1. ThNAt (P4/nmm), sheet, 1 layer: MS0 harmonic mean of the directional hole effective masses 0.411 m_0
2. Cd2Zn8Se3S5Te2 (C2): DFT (LDA) harmonic mean of the directional hole effective masses 0.500 m_0
3. Sc2S2Se (Immm): DFT (LDA) harmonic mean of the directional hole effective masses 0.314 m_0
4. Ag2SiTe3 (Cmc21): DFT (PBEsol) harmonic mean of the directional hole effective masses 0.461 m_0
5. In5GaNP4As (R3): hybrid DFT (HSE06) harmonic mean of the directional hole effective masses 0.195 m_0, In6NP4As–Ga6NP4As mixing energy (R3 endmembers as reference) -15.99 meV atom⁻¹
6. Cs2SeF4Cl2 (I4/m): MGGAC harmonic mean of the directional hole effective masses 3.842 m_0
7. double half-Heusler Ti2Ni2InSb: DFT (r2SCAN) harmonic mean of the directional hole effective masses 0.899 m_0
8. Cd10S2Te3Se5 (Pm): DFT (PBEsol) (remark: doubtful: the gap is so narrow that the bands may be inverted) harmonic mean of the directional hole effective masses 0.120 m_0
9. C7NH3Se (P1): optB88-vdW (remark: doubtful) harmonic mean of the directional hole effective masses 0.553 m_0
10. TaSe2H (R3m): r2SCAN+D3(BJ) harmonic mean of the directional hole effective masses 0.957 m_0
11. CaBiBS4 (C2/m): GLLB-SC (remark: doubtful) harmonic mean of the directional hole effective masses 0.680 m_0
12. hafnium zirconium selenide Hf2ZrSe6 (C2/m): r2SCAN+D3(BJ) harmonic mean of the directional hole effective masses 0.549 m_0